First-principles data

compound	space group	theory	result
cubic NaBa4U3O12	Im-3m	r²SCAN+U	mean Bader basin volume (Na) 7.8 Å³; mean Bader basin volume (Ba) 25.2 Å³; mean Bader basin volume (U) 14.7 Å³; mean Bader basin volume (O) 15.4 Å³
orthorhombic ZrGaH	Pnma	r2SCAN	mean Bader charge (Zr) 1.50 e; mean Bader charge (Ga) -0.87 e; mean Bader charge (H) -0.63 e
orthorhombic Zr4Co3Ir	Pmmm	r2SCAN	electrons per atom (filled shells, Zr 4d) 3.1; band centre from the Fermi level (filled shells, Zr 4d) -2.57 eV; electrons per atom (filled shells, Co 3d) 7.7; band centre from the Fermi level (filled shells, Co 3d) -2.48 eV; electrons per atom (filled shells, Ir 5d) 7.9; band centre from the Fermi level (filled shells, Ir 5d) -3.58 eV
Fr2RbCoF6	Immm	r²SCAN+U	hole mass (along a) 4.1 m_e; hole mass (along c) 41 m_e
triclinic C10H10O4S2	P-1	r²SCAN+rVV10	mean Bader charge (C) 0.27 e; mean Bader charge (H) 0.21 e; mean Bader charge (O) -1.24 e; mean Bader charge (S) 0.10 e
orthorhombic FeCoIr4	Cmc21	r2SCAN	mean Bader charge (Fe) 0.77 e; mean Bader charge (Co) 0.43 e; mean Bader charge (Ir) -0.30 e
Pd8PtCu2	C2/m	r2SCAN	energy of formation -0.05 eV per atom
monoclinic C14H8N6O2	P21/c	r²SCAN+rVV10	field gradient Vzz (O) 13.5 ×10²¹ V/m²; field gradient's asymmetry (O) 0.05; quadrupole coupling size (O) 8.35 MHz; highest NQR line (O) 2.50 MHz
orthorhombic NaAuS	Ccce	r2SCAN	volume 23.0 Å³ per atom
Ba8IrZn2	C2/m	r²SCAN+rVV10	theoretical band gap 0.00 eV
LaPd2Al2	P4/nmm	r2SCAN	volume 19.7 Å³ per atom
cubic MnTiF6	Fm-3m	GW (G0W0@r²SCAN)	theoretical least direct gap 5.09 eV; theoretical band gap with spin-orbit coupling 5.08 eV; quasiparticle weight at valence top 0.70; quasiparticle weight at conduction bottom 0.71